Relaxed structures from a DFT study of these cases:
- a 2-atom Re cluster on monolayer h-BN
- a single Re adatom on monolayer h-BN
- a 3-atom Re cluster on monolayer h-BN
- a 4-atom Re cluster on monolayer h-BN
- a 5-atom Re cluster on monolayer h-BN
- a 6-atom Re cluster on monolayer h-BN

They can include metastable forms and reference structures, such as a clean host or a free molecule. Learned potentials proposed many of the starting structures, and made any amorphous part.

A slab (B25N25Re5, net moment 3 μB), relaxed in PBEsol:
55
Lattice="12.5185 0 0 6.2592 10.8413 0 0 0 18.5311" pbc="T T F"
N 5.006 2.893 1.845
B 5.009 4.339 1.82
N 3.76 5.061 1.805
N 6.255 5.062 1.83
B 3.759 6.503 1.817
B 6.258 6.502 1.829
N 5.008 7.223 1.814
N 15.025 7.226 1.848
B 5.001 0.001 1.901
N 1.263 0.718 1.941
N 3.755 0.724 1.862
B 3.763 2.169 1.87
N 2.516 2.896 1.933
B 2.516 4.347 1.91
B 13.782 6.51 1.936
N 7.509 7.228 1.862
B 5.005 8.658 1.927
B 7.514 8.666 1.889
B 10.011 8.679 1.911
B 12.515 8.675 1.94
B 15.024 8.661 1.942
N 8.762 9.396 1.875
N 11.265 9.397 1.908
B 8.769 10.838 1.879
N 6.247 0.724 1.966
B 1.293 2.156 2.05
B 6.251 2.177 1.955
B 7.5 4.343 1.979
N 13.796 5.075 2.005
B 8.751 6.507 1.969
N 10.008 7.237 1.98
N 12.526 7.236 1.97
N 6.262 9.382 1.957
N 13.767 9.386 1.972
N 16.273 9.364 2.019
N 7.484 2.903 2.061
N 8.739 5.076 2.072
B 11.268 6.549 2.06
B 6.292 10.812 2.075
B 13.731 10.819 2.062
N 8.732 0.695 2.233
N 11.283 0.689 2.247
N 10.005 2.895 2.202
N 12.557 2.894 2.236
N 11.276 5.099 2.234
B 12.567 4.379 2.318
B 16.261 10.778 2.337
B 8.704 2.172 2.362
B 11.283 2.16 2.385
B 9.984 4.384 2.371
Re 10.083 2.84 4.307
Re 11.188 0.707 4.405
Re 8.839 0.756 4.384
Re 12.484 2.965 4.405
Re 11.27 4.957 4.395

A slab (B25N25Re5, net moment 3 μB), relaxed in rev-vdW-DF2:
55
Lattice="12.5465 0 0 6.2732 10.8656 0 0 0 18.5725" pbc="T T F"
B 5.021 4.348 1.839
N 3.767 5.072 1.826
N 6.27 5.073 1.85
B 3.767 6.518 1.836
B 6.272 6.517 1.848
N 5.019 7.24 1.834
B 5.013 0.001 1.899
N 1.262 0.721 1.95
N 3.763 0.726 1.868
B 3.771 2.174 1.877
N 2.519 2.902 1.934
N 5.017 2.9 1.858
B 2.52 4.355 1.915
B 13.811 6.525 1.932
N 7.526 7.244 1.874
N 15.058 7.242 1.857
B 5.016 8.679 1.932
B 7.531 8.686 1.895
B 10.034 8.698 1.909
B 12.543 8.695 1.929
B 15.057 8.682 1.939
N 8.781 9.417 1.88
N 11.29 9.418 1.903
B 8.788 10.863 1.886
N 6.263 0.725 1.959
B 6.267 2.181 1.957
B 7.519 4.352 1.985
N 13.822 5.084 1.997
B 8.772 6.521 1.971
B 11.293 6.561 2.05
N 10.032 7.252 1.974
N 12.552 7.251 1.956
N 6.275 9.405 1.956
N 13.797 9.409 1.959
N 16.309 9.39 2.014
B 1.293 2.162 2.053
N 7.505 2.908 2.061
N 8.762 5.085 2.071
B 6.303 10.838 2.075
B 13.765 10.844 2.05
N 8.752 0.697 2.248
N 10.03 2.9 2.234
N 11.302 5.11 2.248
N 11.309 0.689 2.276
N 12.585 2.901 2.265
B 12.591 4.386 2.297
B 16.298 10.806 2.321
B 8.727 2.176 2.359
B 11.308 2.164 2.415
B 10.008 4.391 2.369
Re 10.096 2.852 4.374
Re 11.196 0.703 4.478
Re 8.846 0.763 4.451
Re 12.504 2.992 4.482
Re 11.28 4.98 4.464

A slab (B25N25Re5, net moment 3 μB), relaxed in PBEsol:
55
Lattice="12.5185 0 0 6.2592 10.8413 0 0 0 18.5311" pbc="T T F"
N 3.757 0.724 1.847
B 2.508 0.002 1.864
B 5.006 0 1.874
N 1.257 0.726 1.879
N 6.257 0.724 1.893
B 1.254 2.169 1.89
B 3.755 2.167 1.874
B 6.258 2.167 1.895
B 8.761 2.173 1.947
B 11.269 2.173 1.944
N 2.504 2.889 1.894
N 5.008 2.889 1.893
N 7.511 2.891 1.922
N 10.014 2.891 1.939
N 12.518 2.889 1.917
B 7.514 4.332 1.947
B 10.016 4.337 1.937
N 8.763 5.059 1.939
B 8.768 6.505 1.945
N 10.013 7.228 1.917
B 10.016 8.675 1.891
N 8.768 9.399 1.88
N 11.265 9.398 1.895
B 0.015 0.001 1.975
B 10.015 0.026 2.039
N 8.758 0.729 1.999
N 11.273 0.727 1.997
B 2.504 4.328 2.01
B 5 4.328 1.992
B 12.516 4.332 1.964
N 13.765 5.045 2.041
N 6.261 5.052 1.999
N 11.265 5.058 1.956
B 6.282 6.492 2.04
B 11.261 6.505 1.964
N 7.518 7.23 1.998
N 12.504 7.23 2.041
B 7.519 8.686 1.975
B 12.511 8.678 2.011
B 13.759 10.84 1.992
N 3.755 5.038 2.096
N 6.285 9.411 2.064
N 13.751 9.405 2.096
B 13.734 6.484 2.198
N 5.029 7.214 2.192
N 16.273 9.421 2.19
B 3.764 6.467 2.396
N 14.993 7.211 2.354
B 5.045 8.695 2.37
B 14.994 8.699 2.397
Re 4.86 7.27 4.418
Re 16.231 9.247 4.416
Re 14.824 7.111 4.57
Re 16.273 6.619 6.419
Re 15.115 8.611 6.418

A slab (B25N25Re5, net moment 3 μB), relaxed in rev-vdW-DF2:
55
Lattice="12.5465 0 0 6.2732 10.8656 0 0 0 18.5725" pbc="T T F"
B 2.513 0.002 1.887
B 5.017 0 1.898
N 1.26 0.727 1.898
N 3.766 0.726 1.875
N 6.272 0.726 1.915
B 1.257 2.174 1.906
B 3.764 2.172 1.897
B 6.272 2.172 1.918
N 2.51 2.895 1.909
N 5.019 2.895 1.914
N 7.528 2.897 1.943
N 12.547 2.896 1.926
B 10.039 4.347 1.95
N 10.036 7.245 1.928
B 10.039 8.694 1.907
N 8.787 9.42 1.899
N 11.29 9.419 1.91
B 0.014 0 1.979
B 10.038 0.025 2.038
N 8.778 0.73 2.006
N 11.297 0.729 2
B 8.781 2.178 1.963
B 11.294 2.178 1.955
N 10.037 2.898 1.953
B 2.51 4.338 2.004
B 5.012 4.339 1.997
B 7.532 4.343 1.963
B 12.544 4.342 1.961
N 6.275 5.064 2.006
N 8.783 5.071 1.954
N 11.29 5.07 1.958
N 13.797 5.059 2.021
B 6.295 6.507 2.039
B 8.788 6.519 1.956
B 11.287 6.52 1.962
N 7.534 7.246 2.002
N 12.534 7.246 2.022
B 7.535 8.704 1.98
B 12.54 8.697 2.005
B 13.791 10.864 1.998
N 3.762 5.053 2.085
N 6.295 9.43 2.055
N 13.785 9.425 2.086
B 13.767 6.5 2.167
N 5.038 7.23 2.186
N 16.308 9.441 2.184
N 15.027 7.227 2.349
B 5.051 8.712 2.339
B 3.77 6.484 2.368
B 15.029 8.716 2.37
Re 4.873 7.284 4.455
Re 16.265 9.27 4.452
Re 14.838 7.115 4.615
Re 16.305 6.621 6.459
Re 15.134 8.631 6.458

A slab (B25N25Re6, net moment 2 μB), relaxed in r2SCAN+rVV10:
56
Lattice="12.4975 0 0 6.2488 10.8232 0 0 0 18.5" pbc="T T F"
N 11.272 5.038 1.541
N 13.763 5.051 1.713
B 13.755 6.503 1.705
N 12.508 7.231 1.691
B 12.502 4.357 1.8
N 8.724 5.038 1.793
B 11.284 6.465 1.758
B 16.246 6.5 1.846
N 15.005 7.224 1.776
B 4.992 4.33 1.941
B 7.482 4.324 1.868
B 14.997 4.336 1.892
N 3.749 5.054 1.885
N 6.239 5.052 1.883
B 6.241 6.498 1.909
B 8.714 6.474 1.883
N 4.997 7.222 1.905
B 15.004 8.664 1.879
B 9.996 0.001 2.033
N 8.745 0.721 2.026
B 8.734 2.159 2.01
N 4.992 2.886 2.045
N 7.485 2.881 1.973
N 9.982 2.882 2.036
B 10.039 4.367 1.985
N 7.49 7.223 1.953
N 10.001 7.181 1.953
B 5.001 8.664 1.969
N 13.758 9.386 1.952
N 16.251 9.387 1.954
B 13.749 10.818 2.041
B 12.496 0.003 2.144
N 6.248 0.72 2.131
N 11.246 0.728 2.114
B 3.746 2.166 2.136
B 6.239 2.163 2.055
B 11.233 2.164 2.121
N 2.496 2.893 2.071
B 12.533 8.626 2.068
B 7.498 8.667 2.096
N 6.247 9.388 2.068
N 1.246 0.73 2.22
B 1.256 2.171 2.155
N 12.491 2.916 2.165
B 5.005 0.013 2.267
N 3.749 0.722 2.272
N 8.737 9.377 2.259
B 8.744 10.812 2.263
B 9.979 8.603 2.423
N 11.279 9.37 2.374
Re 10.133 6.814 4.09
Re 9.878 4.313 4.232
Re 11.44 8.748 4.496
Re 11.947 3.623 4.587
Re 12.074 5.939 5.025
Re 13.351 7.809 5.273

A slab (B25N25Re6, net moment 2 μB), relaxed in r2SCAN+rVV10:
56
Lattice="12.4975 0 0 6.2488 10.8232 0 0 0 18.5" pbc="T T F"
B 2.499 0.004 1.928
B 4.999 0 1.915
B 7.499 0 1.915
B 9.999 0.004 1.927
N 1.25 0.721 1.909
N 3.749 0.722 1.905
N 6.249 0.721 1.917
N 8.748 0.722 1.905
N 11.248 0.721 1.909
B 1.249 2.165 1.899
B 3.745 2.163 1.93
B 8.752 2.163 1.927
B 11.248 2.165 1.898
N 2.5 2.887 1.911
N 9.998 2.887 1.908
N 12.498 2.886 1.888
B 2.5 4.33 1.938
B 9.997 4.33 1.934
B 12.497 4.328 1.899
N 11.247 5.051 1.908
N 13.748 5.051 1.911
B 11.251 6.491 1.928
B 13.744 6.491 1.93
N 12.498 7.215 1.905
B 12.498 8.658 1.915
N 11.249 9.381 1.917
N 13.747 9.381 1.917
B 6.249 10.822 1.934
B 6.249 2.159 1.967
N 4.998 2.882 1.987
N 7.5 2.882 1.983
N 3.749 5.051 2.019
N 8.748 5.051 2.013
N 10.002 7.217 1.985
N 14.993 7.217 1.988
B 10.003 8.661 1.967
B 14.993 8.661 1.967
N 6.249 9.379 2.014
N 8.752 9.383 1.985
N 16.244 9.383 1.984
B 4.987 4.315 2.125
B 7.511 4.315 2.12
B 8.767 6.49 2.122
B 16.228 6.49 2.125
B 7.505 8.676 2.122
B 17.49 8.676 2.121
N 6.249 5.006 2.362
N 4.961 7.238 2.363
N 7.537 7.238 2.362
B 6.249 6.494 2.696
Re 6.252 5.087 4.7
Re 5.032 7.198 4.7
Re 7.47 7.199 4.698
Re 5.042 5.796 6.667
Re 7.465 5.796 6.665
Re 6.253 7.895 6.665

A slab (B25N25Re6), relaxed in r2SCAN+rVV10:
56
Lattice="12.4975 0 0 6.2488 10.8232 0 0 0 18.5" pbc="T T F"
B 0 0 1.927
N 1.248 0.722 1.916
N 11.25 0.723 1.919
B 11.249 2.166 1.904
B 13.746 2.166 1.895
N 2.498 2.887 1.895
N 10 2.888 1.915
N 12.498 2.886 1.88
B 2.5 4.329 1.895
B 4.997 4.334 1.946
B 9.998 4.329 1.921
B 12.498 4.328 1.892
N 11.248 5.049 1.909
N 13.747 5.048 1.891
N 3.749 5.051 1.911
N 8.748 5.051 1.942
B 3.752 6.49 1.944
N 6.248 9.38 1.949
B 2.493 0.005 1.987
B 10.004 0.004 1.99
N 3.74 0.727 2.029
N 8.759 0.728 2.034
B 3.743 2.169 1.966
B 8.755 2.169 1.986
N 4.992 2.894 1.978
N 7.505 2.893 2.009
B 7.5 4.334 1.968
N 6.249 5.052 1.959
B 6.248 6.494 1.963
B 8.744 6.489 1.974
B 11.249 6.485 1.981
B 13.748 6.486 1.96
N 5 7.215 1.961
N 7.498 7.215 1.974
N 9.995 7.207 2.013
N 12.498 7.204 2.023
N 15 7.206 1.973
B 5.003 8.657 1.974
B 7.492 8.657 1.977
N 8.74 9.382 2.016
N 16.255 9.382 2.018
B 6.247 2.199 2.099
B 9.97 8.642 2.096
B 15.024 8.639 2.096
N 6.248 0.746 2.226
N 11.227 9.367 2.235
N 13.768 9.369 2.23
B 4.971 0.018 2.283
B 7.529 0.018 2.29
B 12.5 8.623 2.285
Re 6.238 0.75 4.505
Re 11.27 9.387 4.512
Re 13.757 9.37 4.51
Re 7.472 0.002 6.434
Re 12.503 8.688 6.468
Re 11.325 10.791 6.485

A slab (B25N25Re6, net moment 2 μB), relaxed in PBEsol:
56
Lattice="12.5185 0 0 6.2592 10.8413 0 0 0 18.5311" pbc="T T F"
N 11.302 5.042 1.464
N 8.737 5.048 1.703
N 13.796 5.062 1.708
B 11.306 6.474 1.727
B 13.782 6.516 1.724
N 12.537 7.241 1.697
B 7.496 4.333 1.828
B 12.526 4.376 1.804
N 6.25 5.06 1.848
B 8.728 6.491 1.8
N 15.034 7.239 1.821
B 2.508 4.345 1.877
B 5.002 4.336 1.92
B 10.058 4.387 1.888
N 3.759 5.062 1.873
B 6.25 6.509 1.878
B 16.276 6.511 1.856
N 5.007 7.237 1.907
N 7.499 7.237 1.906
N 10.012 7.2 1.851
N 5 2.888 2.032
N 7.494 2.887 1.976
B 15.03 8.678 1.952
B 17.527 8.68 1.991
N 16.279 9.406 2.013
B 10.011 0.003 2.103
N 8.758 0.724 2.102
B 1.267 2.17 2.146
B 3.753 2.166 2.123
B 6.247 2.164 2.066
B 8.739 2.164 2.054
N 2.504 2.896 2.053
N 9.992 2.903 2.066
B 12.552 8.62 2.15
B 7.507 8.681 2.078
N 6.256 9.406 2.076
N 13.783 9.397 2.06
B 13.77 10.832 2.12
B 12.516 0.004 2.169
N 1.249 0.73 2.217
N 6.255 0.72 2.175
N 11.262 0.733 2.176
B 11.251 2.171 2.183
N 12.518 2.923 2.163
B 5.008 0.009 2.287
N 3.753 0.721 2.267
N 8.748 9.388 2.252
B 8.759 10.825 2.257
B 9.987 8.599 2.395
N 11.286 9.382 2.391
Re 10.202 6.732 3.966
Re 9.977 4.141 4.088
Re 12.073 3.543 4.385
Re 11.478 8.629 4.432
Re 12.104 5.833 4.955
Re 13.365 7.691 5.248

A slab (B25N25Re6, net moment 2 μB), relaxed in rev-vdW-DF2:
56
Lattice="12.5465 0 0 6.2732 10.8656 0 0 0 18.5725" pbc="T T F"
N 11.325 5.068 1.589
B 12.559 4.351 1.757
N 8.766 5.051 1.775
N 13.814 5.073 1.78
B 8.752 6.504 1.84
B 11.324 6.498 1.804
B 13.809 6.524 1.83
N 12.56 7.255 1.828
N 12.547 2.898 1.915
B 2.51 4.348 1.898
B 7.512 4.34 1.894
B 10.082 4.382 1.935
N 3.764 5.072 1.926
N 6.266 5.07 1.9
B 6.264 6.523 1.904
B 16.309 6.522 1.922
N 5.015 7.248 1.94
N 10.033 7.22 1.886
N 7.515 7.25 1.898
N 15.061 7.251 1.914
B 1.254 2.174 1.99
N 2.51 2.897 1.984
B 5.013 4.346 1.966
B 7.52 8.703 2.015
B 15.062 8.695 2.014
B 17.564 8.697 1.991
N 6.267 9.425 2.011
N 16.313 9.424 2.039
B 10.038 0.004 2.102
B 12.546 0.005 2.058
N 1.253 0.727 2.071
N 8.782 0.729 2.143
N 11.291 0.735 2.091
B 3.758 2.173 2.091
B 6.264 2.175 2.121
B 8.775 2.174 2.115
B 11.302 2.179 2.058
N 5.014 2.897 2.064
N 7.52 2.898 2.064
N 10.031 2.912 2.112
N 13.81 9.421 2.103
N 3.761 0.723 2.209
N 6.273 0.727 2.207
B 12.575 8.663 2.159
N 8.765 9.417 2.152
B 8.774 10.855 2.152
B 13.804 10.864 2.163
B 5.017 0.017 2.268
B 10 8.64 2.356
N 11.307 9.412 2.383
Re 10.01 6.906 4.072
Re 9.731 4.323 4.201
Re 11.321 8.815 4.529
Re 11.593 3.725 5.224
Re 11.67 6.049 5.473
Re 13.038 7.892 5.662

A slab (B25N25Re6, net moment 2 μB), relaxed in PBEsol:
56
Lattice="12.5185 0 0 6.2592 10.8413 0 0 0 18.5311" pbc="T T F"
B 0 0 1.936
B 2.503 0.004 1.923
B 5.007 0 1.91
B 7.511 0 1.91
B 10.015 0.004 1.923
N 1.252 0.723 1.901
N 3.756 0.723 1.898
N 6.259 0.722 1.914
N 8.763 0.723 1.897
N 11.267 0.723 1.901
B 1.251 2.169 1.885
B 3.752 2.167 1.924
B 8.767 2.166 1.923
B 11.267 2.169 1.885
N 2.504 2.891 1.902
N 10.015 2.891 1.901
N 12.518 2.891 1.871
B 2.504 4.337 1.938
B 10.014 4.337 1.936
B 12.518 4.336 1.885
N 11.266 5.059 1.901
N 13.771 5.059 1.902
B 11.27 6.502 1.923
B 13.767 6.502 1.924
N 12.519 7.228 1.898
B 12.518 8.673 1.91
N 11.267 9.396 1.914
N 13.77 9.396 1.914
B 6.259 2.163 1.972
N 5.006 2.886 1.993
N 7.513 2.886 1.992
N 3.753 5.058 2.041
N 8.765 5.058 2.039
N 10.02 7.229 1.992
N 15.017 7.229 1.993
B 10.019 8.676 1.971
B 15.018 8.676 1.972
N 6.259 9.398 2.039
N 8.767 9.4 1.992
N 16.27 9.4 1.992
B 4.993 4.319 2.15
B 7.526 4.319 2.148
B 8.785 6.501 2.148
B 16.252 6.501 2.15
B 7.519 8.694 2.148
B 17.518 8.695 2.149
N 6.259 5.015 2.379
N 4.97 7.25 2.379
N 7.549 7.249 2.378
B 6.259 6.505 2.702
Re 6.261 5.087 4.674
Re 5.032 7.214 4.674
Re 7.489 7.215 4.673
Re 5.054 5.808 6.633
Re 7.47 5.808 6.631
Re 6.262 7.901 6.632

A slab (B25N25Re6, net moment 2 μB), relaxed in rev-vdW-DF2:
56
Lattice="12.5465 0 0 6.2732 10.8656 0 0 0 18.5725" pbc="T T F"
B 0 0.001 1.945
B 2.51 0.003 1.932
B 5.019 0 1.921
B 7.528 0 1.921
B 10.037 0.003 1.932
N 1.255 0.724 1.916
N 3.764 0.724 1.909
N 6.273 0.724 1.924
N 8.783 0.724 1.909
N 11.291 0.724 1.916
B 1.254 2.173 1.905
B 3.761 2.171 1.933
B 8.785 2.171 1.932
B 11.293 2.174 1.904
N 2.51 2.897 1.917
N 10.037 2.897 1.916
N 12.547 2.897 1.893
B 2.509 4.346 1.947
B 10.038 4.346 1.945
B 12.547 4.346 1.905
N 11.292 5.071 1.916
N 13.801 5.071 1.917
B 11.295 6.518 1.932
B 13.798 6.518 1.933
N 12.546 7.244 1.909
B 12.547 8.692 1.921
N 11.292 9.417 1.924
N 13.801 9.417 1.924
B 6.273 2.168 1.973
N 5.018 2.894 1.991
N 7.529 2.894 1.99
N 3.762 5.07 2.036
N 8.784 5.07 2.033
N 10.041 7.245 1.99
N 15.052 7.245 1.992
B 10.041 8.695 1.973
B 15.052 8.695 1.974
N 6.273 9.418 2.034
N 8.785 9.419 1.99
N 16.308 9.419 1.99
B 5.005 4.331 2.138
B 7.541 4.331 2.136
B 8.803 6.516 2.136
B 16.29 6.516 2.138
B 7.535 8.711 2.136
B 17.558 8.711 2.137
N 6.273 5.03 2.371
N 4.983 7.264 2.372
N 7.564 7.264 2.37
B 6.274 6.52 2.695
Re 6.275 5.092 4.705
Re 5.039 7.234 4.705
Re 7.512 7.234 4.704
Re 5.059 5.818 6.673
Re 7.494 5.818 6.672
Re 6.276 7.926 6.672
